{"compound": "hexagonal AuCuAl2O4", "space_group": "P-6m2", "system": "lattice fixed to that of AuCuGa2O4", "method": "DFT (r2SCAN)", "calculated minimum direct band gap [eV]": 2.328}
{"compound": "orthorhombic Cs2PtCl2Br2", "space_group": "Pmm2", "system": "(001) biaxial strain, ε = -2%", "method": "hybrid DFT (HSE06)", "calculated minimum direct band gap [eV]": 3.354, "energy relative to the unstrained structure [meV per atom]": 2.263, "mean in-plane normal stress in the tension-positive convention [GPa]": -0.458}
{"compound": "tetragonal AlBAs2", "space_group": "P-4m2", "method": "hybrid DFT (HSE06)", "calculated minimum direct band gap [eV]": 1.199}
{"compound": "CdGeP2", "space_group": "P-4m2", "system": "on the lattice of ZnGeP2", "experimental value": "unstrained CdGeP2 (chalcopyrite, I-42d): band gap 1.72 eV (298 K, direct)", "method": "hybrid DFT (HSE06)", "calculated minimum direct band gap [eV]": 0.796}
{"compound": "orthorhombic NaHO", "space_group": "Cmc2_1", "method": "SOGGA11-X", "calculated minimum direct band gap [eV]": 7.605}
{"compound": "hexagonal silicon carbide", "space_group": "P-6m2", "system": "under an applied pressure of 1 GPa", "experimental value": "SiC (cubic, F-43m) at ambient pressure: smallest direct gap 6.0 eV (300 K)", "method": "DFT (LDA)", "calculated minimum direct band gap [eV]": 1.720}
{"compound": "hexagonal NaCaAt3", "space_group": "P6_3/mmc", "method": "optB88-vdW", "calculated minimum direct band gap [eV]": 1.569}
{"compound": "rhombohedral Al5AsSb4", "space_group": "R3m", "system": "under an applied pressure of 3 GPa", "method": "hybrid DFT (HSE06)", "calculated minimum direct band gap [eV]": 1.230}
{"compound": "Li2HfCl6", "space_group": "R-3", "method": "HSE06+D3", "calculated minimum direct band gap [eV]": 5.698}
{"compound": "rhombohedral KTlI2", "space_group": "R3m", "system": "lattice fixed to that of RbTlI2", "method": "r2SCAN+SOC", "calculated minimum direct band gap [eV]": 2.971}
{"compound": "half-Heusler TiPtGe", "space_group": "F-43m", "system": "+1.5% uniaxial strain along [110]", "method": "GW (G0W0 from HSE06)", "calculated minimum direct band gap [eV]": 2.316}
{"compound": "PbMg3SeTe3", "space_group": "P3m1", "system": "on the lattice of HgMg3SeTe3", "method": "hybrid DFT (HSE06)", "calculated minimum direct band gap [eV]": 2.216}